{"compound": "HfNiCuAl", "space_group": "No. 164", "method": "r²SCAN", "B0 [GPa]": 156}
{"compound": "LaZn2Al2", "space_group": "No. 139", "method": "r²SCAN", "B0 [GPa]": 81}